Simulation summary

Crystal	Theory	Remark	Result
ThSe (100) (Fm-3m)/Ba2SnO4 (001) (I4/mmm) interface	r2SCAN+rVV10	this method failed a lab check: work of separation	separation work 1.32 J/m^2
monolayer MoSe2 on Pt(100)	r2SCAN+rVV10	-	unrelaxed work of separation W_sep 1.470 J/m^2; interlayer spacing at the contact 2.384 Å; work function Φ of the contact 5.787 eV; vacuum level (VL) shift due to the added sheet -1.052 eV
Pnma Nb2C(100) on P63mc ZnO(10-10)	r2SCAN+rVV10	this method failed a lab check: work of separation	separation work 3.21 J/m^2
ML PtSe2 contacted by As (01-12)	r2SCAN+rVV10 with HSE06 band edges	this method failed a lab check: a barrier's change between two contacts, against spectra	n-type Schottky barrier 0.537 eV; p-type Schottky barrier 1.204 eV
Au (111)/MgWO4 (−111) interface	r2SCAN+rVV10	this method failed a lab check: a work of adhesion's change between two substrates	ideal work of separation (W_sep) 0.50 J/m^2; W_adh (upper limit 2 × metal surface energy) 0.50 J/m^2; wetting angle 126 deg
WSi2 (001) (I4/mmm)/Na4OI2 (001) (I4/mmm) interface	r2SCAN+rVV10 with HSE06 band edges	this method failed a lab check: a barrier's change between two metals on one substrate	n-type Schottky barrier 1.89 eV; p-type Schottky barrier 1.83 eV
junction between Ga0.375Al0.625N and Ga0.9375Al0.0625N on GaN(0001)	HSE06 + spin-orbit coupling	-	conduction-band offset (Ga0.9375Al0.0625N minus Ga0.375Al0.625N) -0.660 eV; computed Eg(Al0.625Ga0.375N) 4.310 eV; computed Eg(Al0.0625Ga0.9375N) 3.346 eV
InN (11-20) (P63mc)/VFeSb (110) (F-43m) interface	r2SCAN+rVV10	-	separation work 2.39 J/m^2; shortest interatomic distance across the interface 1.78 Å; interface dipole Δ 0.35 eV
Co2MnGa (110) (Fm-3m)/GaP (110) (F-43m) interface	r2SCAN+rVV10	this method failed a lab check: work of separation	separation work 2.68 J/m^2
a-La0.7Mg0.3O1.35/4H-SiC heterojunction	DFT-r2SCAN	a learned potential made the glass	insulator density 5.344 g/cm³; electronic contribution to the insulator's dielectric constant 3.833
crystalline NbAlN2/a-ZrO2 interface, with 4.5 interfacial O atoms per nm²	DFT-r2SCAN	a learned potential made the glass; this method failed its lab check	effective metal work function 4.063 eV
Fd-3m LiZn(100) on P4/nmm Ta2Se(001)	r2SCAN+rVV10	-	separation work 0.67 J/m^2; shortest interatomic distance across the interface 2.45 Å; contact potential difference (CPD) -0.38 eV
P-4m2 InGaAs2(112) [zincblende (110)] on Pm-3m CsPbBr3(110)	r2SCAN+rVV10 with HSE06 band edges	-	valence-band offset (InGaAs2 minus CsPbBr3) 0.53 eV
Zr(0001) on Li2SiO3(100) (lithium metasilicate structure)	r2SCAN+rVV10	this method failed its lab check	ideal work of separation (W_sep) 1.09 J/m^2; W_adh (upper limit 2 × metal surface energy) 1.09 J/m^2; wetting angle 116 deg
PtGe2 (010) (Pnnm)/Cu3NbSe4 (100) (P-43m) interface	r2SCAN+rVV10 with HSE06 band edges	this method failed a lab check: a barrier's change between two metals on one substrate	n-type Schottky barrier 0.78 eV; p-type Schottky barrier 1.37 eV
a-Be0.9Ti0.1O1.1/Ge heterojunction	DFT-r2SCAN	a learned potential made the glass; this method failed its lab check	insulator density 2.535 g/cm³; electronic contribution to the insulator's dielectric constant 2.956